## rutile TiO2(110), clean surface, reaction H2 → H* + H* (dissociative adsorption), lateral cell area of 1.15 nm²
r2SCAN+rVV10 results
remark: not checked against measurements; sensitive to the slab's thickness
precursor-state adsorption energy before reaction (negative = bound): -0.20 eV

## gas-phase ion-pair formation e⁻ + InCl2(hmds) → InCl(hmds)⁺ + Cl⁻ + e⁻, hmds: bis(trimethylsilyl)amido
PBE0-D3(BJ)//ωB97X-D3(BJ) results
remark: not checked against measurements
thermodynamic threshold (T = 0 K): 6.89 eV

## α-cristobalite SiO2(101) slab with 4.9 single Si–OH groups per square nanometer of surface, reaction Ge-O-H* + SiH3(NiPr2) → Ge-O-SiH3* + HNiPr2 (next cycle's ligand exchange; following O-H* + GeCl4 → O-GeCl3* + HCl and then O-GeCl3* + H2O → O-GeCl2(OH)* + HCl and then O-GeCl2(OH)* + H2O → O-GeCl(OH)2* + HCl and then O-GeCl(OH)2* + H2O → O-Ge(OH)3* + HCl; the grafted Ge is bonded to one O of the surface), lateral cell size 1.63 nm²
HSE06-D3(BJ)//r2SCAN+rVV10 results
remark: r2SCAN+rVV10 missed its lab check on barriers; a higher saddle may lie on the way; the saddle covers only a later part of the step; the saddle covers only part of the step
backward activation energy from the adsorbed product complex: 0.54 eV

## Ga2O3 in the amorphous phase, O atom (bonded to 3 Ga; 3.88 Å from the defect) at interstitial H (charge -1; as a hydroxyl; nearest metals Ga at 2.5 Å, Ga at 2.6 Å, Ga at 2.9 Å, Ga at 3.2 Å and Ga at 3.2 Å)
HSE06 on r2SCAN geometries results
remark: such values missed their lab check; a learned potential made the glass; it may ionize in a larger cell; metals trap two of the electrons
¹⁷O quadrupolar coupling constant C_Q: 3.95 MHz

## Sb substituting for W in amorphous W36Si14N50, average over sites
RPBE on r2SCAN geometries results
remark: not checked against measurements; a learned potential made the glass; the glass settled further at some sites; other atoms move most in some hops; sites were chosen for an easy hop of the host's atom
jump barrier into an adjacent tungsten vacancy: 1.14 eV

## reaction of Rh(CH2CHCH2)3 with CH3SH to form Rh(CH2CHCH2)2(CH3S) and CH3CHCH2 in the gas phase
transition-state theory with Eckart tunneling on ωB97M-V//ωB97X-D3(BJ) results
remark: this method missed its lab check on rates
log10 of the per-collision reaction probability at 100 °C in the high-pressure limit: -10.1
log10 of the per-collision reaction probability at 200 °C in the high-pressure limit: -9.3
log10 of the per-collision reaction probability at 300 °C in the high-pressure limit: -8.8
log10 of the per-collision reaction probability at 400 °C in the high-pressure limit: -8.3

## GaAs, gallium-site silicon neighboring arsenic-site oxygen, charge +1, spin 1/2, about C1 symmetry, nucleus: Ga with 4 As at 2.45 to 2.47 Å, 4.09 Å from the atom with the most spin
hybrid DFT (HSE06) results
remark: this charge is never the stable one
net unpaired spin inside the atomic Voronoi polyhedron: 0.021 electrons
s-orbital spin population in the atom's PAW sphere: 0.007 electrons
integrated p spin density inside the atomic PAW sphere: 0.009 electrons
d-projected spin magnetization within the atom's PAW sphere: 0.002 electrons

## reaction 13 Al(CH3)3(g) + 5/2 [NiCl2]2(g) → Ni5Al3(s) + 10 Al(CH3)2Cl(g) + 19 CH3(g)
ωB97M(2) with measured sublimation enthalpies and rev-vdW-DF2's formation energy of the solid results
remark: the same calculation in ωB97M-V missed its lab check
ΔH_298K for the reaction: 14.86 eV

## Be-doped m-HfO2 (P21/c), 3.12 cat% Be, with 1.56% compensating O vacancies, epitaxially strained to the (111) plane of the polar phase at -2% biaxial strain, in its own lowest-energy orientation, single Hf31BeO63 SQS
r2SCAN+rVV10 results
remark: the monoclinic phase is strongly distorted
effective coordination number of Be: 3.0
mean bond distance of Be to its bonded neighbours: 1.575 angstrom
effective coordination number of Hf: 6.4
mean bond distance of Hf to its bonded neighbours: 2.110 angstrom
effective coordination number of O: 3.2
mean bond distance of O to its bonded neighbours: 2.087 angstrom

## gaseous Y(MeCp), name: (methylcyclopentadienyl)yttrium
G0W0@ωB97X-D3(BJ)//ωB97X-D3(BJ) results
remark: not checked against measurements; a ground state's spin is unsure
EB of occupied level 13 (numbered from the HOMO, degenerate levels grouped): 21.5 eV
EB of occupied level 14 (numbered from the HOMO, degenerate levels grouped): 22.5 eV
EB of occupied level 15 (numbered from the HOMO, degenerate levels grouped): 24.0 eV
EB of occupied level 16 (numbered from the HOMO, degenerate levels grouped): 27.0 eV
EB of occupied level 17 (numbered from the HOMO, degenerate levels grouped): 33.1 eV

## amorphous In-Zn oxide (In:Zn = 5:1), O atom (bonded to 3 In and 1 Zn; 3.52 Å from the defect) at interstitial H (charge -1; as H on metal; nearest metals Zn at 1.7 Å, In at 1.9 Å, In at 2.3 Å, In at 3.1 Å and In at 3.4 Å)
DFT (r2SCAN) results
remark: such values missed their lab check; a learned potential made the glass; usually not the lowest form at this charge
¹⁷O quadrupolar coupling constant C_Q: 3.32 MHz
quadrupolar asymmetry: 0.69

## gaseous W(OH), name: hydroxotungsten
G0W0@ωB97X-D3(BJ)//ωB97X-D3(BJ) results
remark: not checked against measurements; a ground state's spin is unsure
EB of occupied level 1 (numbered from the HOMO, degenerate levels grouped): 6.8 eV
EB of occupied level 2 (numbered from the HOMO, degenerate levels grouped): 8.3 eV
EB of occupied level 3 (numbered from the HOMO, degenerate levels grouped): 8.4 eV
EB of occupied level 4 (numbered from the HOMO, degenerate levels grouped): 13.1 eV
EB of occupied level 5 (numbered from the HOMO, degenerate levels grouped): 13.6 eV
EB of occupied level 6 (numbered from the HOMO, degenerate levels grouped): 13.8 eV